Hf$_2$PdPt in Pmn2$_1$, no. 31 / r2SCAN meta-GGA / zz component of the Pd electric-field-gradient tensor in its principal axis system 10.3 ×10²¹ V/m² / EFG asymmetry parameter η at the Pd site 0.14 / Pd quadrupolar coupling constant C$_Q$ (absolute value) 165 MHz / highest-frequency Pd NQR line 49.2 MHz
Sc$_4$Ru$_3$Sn in R-3m, no. 166 / r2SCAN meta-GGA / interband part of Im ε(ω) at a photon energy of 3 eV 13 / interband part of Im ε(ω) at a photon energy of 5 eV 11
Dy$_2$Al$_3$Si$_2$ in C2/m, no. 12 / r2SCAN meta-GGA / average net Bader charge per Dy atom 1.35 e / average net Bader charge per Al atom 0.32 e / average net Bader charge per Si atom -1.82 e
FeGeSi$_{30}$ in P1, no. 1 / r²SCAN shifted to the HSE06 gap / real part of the refractive index at 589 nm with the electric field 26° off the a axis 4.26 / principal refractive index at 589 nm (axis inclined 51° to c) 4.39 / refractive index for 589 nm light polarised at an angle of 30° to the b-axis 4.63